Computed values

amorphous Ga-Zn oxide (Ga:Zn = 1:1), Zn atom (neighbours O at 1.93, 1.95 and 1.99 Å; nearest metal Zn at 2.89 Å; 1.74 Å from the defect) at an O vacancy with one H 3.2 Å away (charge 0; as H on metal; the missing O was bonded to 2 Ga and 1 Zn; the metals nearest to the vacant site are Ga at 1.6 Å, Zn at 1.7 Å, Zn at 2.6 Å, Ga at 3.1 Å and Ga at 3.2 Å) by r2SCAN (remark: not checked against measurements; a learned potential made the glass; the isotropic part lacks core polarization; this form is never the stable one in HSE06) -> ⁶⁷Zn isotropic hf coupling 119 MHz, ⁶⁷Zn hyperfine principal value (smallest in magnitude) 109 MHz, intermediate-magnitude principal component of the zinc-67 hyperfine interaction 112 MHz, largest-magnitude principal component of the zinc-67 hyperfine interaction 136 MHz